Calculated properties

SbVC2 [R3m], sheet, 3 layers by HSE06 hybrid DFT (remark: doubtful) => EA 5.7 eV
Cd₂BaP₂ [P3̄m1], As replacing P (As_P), 1/12 substitution by DFT (PBEsol) => lattice parameter a 4.387 angstrom, c lattice constant 7.493 angstrom, ⟨d⟩ from the doped site to its 4 NNs 2.732 angstrom, ΔV/V (per-atom volumes) 0.636 %
Hf3ZrS8 [P-3m1] by PBE+D3(BJ) => hole effective mass (harmonic mean over directions) 0.649 m_e
ordered TaAs₀.₅P₀.₅ (100) surface [Imm2], 10.1 Å slab by r2SCAN meta-GGA => specific surface energy 2.5 J/m2
cesium lithium chromate (CsLiCrO₄) [F4̄3m], (110) facet, 14.5 Å slab by DFT (PBEsol) (remark: doubtful) => EA 4.2 eV
hafnium digermanide (HfGe₂) [Cmcm], neutral vacant Ge site (Va_Ge) (8-fold site), 30 atoms per supercell by DFT (PBEsol) => average outward relaxation of the first-neighbor shell around the defect -0.065 angstrom, largest displacement magnitude among host-lattice atoms 0.194 angstrom
ordered In₀.₅Ga₀.₅P₀.₅As₀.₅ [I2₁2₁2₁] by DFT (PBE) => lattice parameter a 5.832 angstrom, b lattice parameter 5.836 angstrom, c lattice constant 11.75 angstrom
PtAu [R-3m], (10-10) surface, 6.6 Å film by DFT (PBE) => work function 5.5 eV
zinc-blende indium(III) antimonide (110) surface [F4̄3m], 7.0 Å slab by r2SCAN meta-GGA (remark: doubtful: it includes the strain energy of another functional's geometry) => specific surface energy 0.5 J/m2
ordered Hf₀.₇₅Zr₀.₂₅O₂ [I4̄2m], neutral vacant O site (Va_O) (10-fold site), 24 atoms per supercell by DFT (PBEsol) => average outward relaxation of the first-neighbor shell around the defect -0.049 angstrom, largest displacement magnitude among host-lattice atoms 0.145 angstrom
Zn8Se2Te3S3 [Pm] by Stillinger-Weber (force field) => cell volume per atom 24 Å^3/atom
Ga₂InB₂P₅ [I4̄m2] by DFT (PBEsol) => hole effective mass (harmonic mean over directions) 0.227 m_e, arithmetic mean of the Voigt and Reuss shear moduli 63.30 GPa, Hill-averaged Young's modulus 157.7 GPa, elastic stiffness coefficient c11 192.4 GPa, elastic stiffness coefficient c12 37.09 GPa